{"compound": "LiYSiO4", "space_group": "P2_1/c", "method": "HSE06", "computed least direct gap [eV]": 6.99, "computed band gap with spin-orbit coupling [eV]": 6.99, "density [g/cm³]": 3.77, "energy above competing phases [meV/atom]": -8}